DFT results

Compound	Symmetry	System	Method	Computed bandgap [eV]
Ba4Bi2S	I4/mmm	-	HSE06	0.97
FeRhAl2	P4/mmm	at the lattice parameters of FeCoAl2	HSE06	0.00